DFT results

Q: What does r2SCAN give for Ca2CsO10RbTa2Ti [P21, #4]?
A: The shear modulus is 43 GPa and the Young's modulus is 104 GPa.

Q: What does HSE06 give for Fe3GaLa6Mn4O24Sr [R3, #146]?
A: The net moment is 0.0 μB per atom.

Task: estimate the PBEsol result for a (0001)-oriented surface of N2NaO2Zr3 [R-3m, #166].
Answer: work function 2.8 eV

Q: What does HSE06 give for AuF30LiSi4Zn4 [P-1, #2]?
A: The theoretical band gap is 3.6 eV.

Q: What does HSE06+D3 give for chalcopyrite zinc tin antimonide?
A: The volume is 30 Å³ per atom.

Q: What does r2SCAN give for Hf2Sn [Pnma]?
A: The net moment is 0.0 μB per atom.

Task: estimate the r2SCAN result for Na6SbAsO6 [Fmm2].
Answer: net moment 0.0 μB per atom

Q: What does HSE06 give for MgN5Ta2Y [Cmcm, #63]?
A: The theoretical least direct gap is 1.34 eV, the density is 8.80 g/cm³ and the energy above competing phases is 3 meV/atom.

Task: estimate the r2SCAN result for B4H2N4O7Si4 [P-1, #2].
Answer: electronic permittivity by r2SCAN 2.51

Q: What does r2SCAN give for AlIrLa2O6 [P21/c, #14]?
A: The net moment is 0.0 μB per atom.

Task: estimate the r2SCAN result for CsSbO3 [R-3].
Answer: energy of formation -1.7 eV per atom

Q: What does r2SCAN give for Ca2HfO6Ti [R3, #146]?
A: The density is 5.23 g/cm³ and the cohesive energy is 6.73 eV/atom.

Q: What does r2SCAN give for filled skutterudite Fe4LaP12?
A: The shear modulus is 130 GPa and the Young's modulus is 309 GPa.

Task: estimate the HSE06 result for AlBe4C2N [P3m1, #156].
Answer: theoretical least direct gap 4.12 eV

Task: estimate the r2SCAN result for CuTiS2 [R3m].
Answer: volume 16 Å³ per atom

Task: estimate the r2SCAN result for a (0001)-oriented surface of Mg3Ni2 [P-3m1, #164] (remark: on (0001), nearest to Mg and Ni).
Answer: barrier to splitting gaseous H2 in r2SCAN 0.29 eV and transition-state energy for splitting H2 in r2SCAN 0.29 eV

Task: estimate the derived from HSE06, and from the study of doping limits (r²SCAN+rVV10, against HSE06's band edges) result for Al3SbTe3 [Cm, #8].
Answer: span between the two doping limits 0.73 eV

Q: What does r2SCAN give for the (110) surface of Ba2V2O7 [C2/m]?
A: The surface energy is 0.5 J/m².

Q: What does r²SCAN+rVV10 give for a (001)-oriented surface of Cd3Cl4F2H12I6O3 [Cm, #8]?
A: The surface energy is 0.1 J/m².

Task: estimate the r2SCAN result for K3GaWN4 [Pnna].
Answer: mean surface energy of the equilibrium shape 0.56 J/m², share of the equilibrium shape on its main form of face 50 %, flatness of the equilibrium shape 1.05, elongation of the equilibrium shape 2.65, sphericity of the equilibrium shape 0.82 and formation energy of a 5 nm particle -0.392 eV per atom

Q: What does r²SCAN+rVV10 give for O45Sb32 [R3m, #160]?
A: The net moment is 0.0 μB per atom.

Q: What does HSE06 give for a neutral O vacancy in orthorhombic perovskite yttrium indium oxide (oxygen-rich environment)?
A: The defect formation energy is 4.4 eV.

Task: estimate the r²SCAN+rVV10 result for a (11-21)-oriented surface of Er6Pd2Si [P-62m, #189].
Answer: surface energy 1.3 J/m²

Task: estimate the r²SCAN+rVV10 result for CdAu2O4 [I41/a].
Answer: shear modulus 52 GPa and Young's modulus 138 GPa